DFT results

PBEsol run on TeZn (P6_422, No. 181), +6.75% shear strain between [0001] and [1-100] finished: calculated Eg^dir = 0.407 eV [expt.: unstrained TeZn (sphalerite, F-43m): band gap = 2.25 eV (at Γ)]
HSE06 run on F6KLaSr (P3, No. 143) finished: C33 = 111.4 GPa, C44 = 28.46 GPa, Poisson's ratio (Hill) = 0.272, vL (polycrystal) = 4.592 km/s, polycrystalline shear wave velocity = 2.569 km/s, Debye temperature ΘD from the average sound velocity = 342.1 K